First-principles data

a fit to the RPA's screening (on r2SCAN's bands) gives α-Sr2V2O7 [P-1] a screening wavenumber of 1.36 Å⁻¹.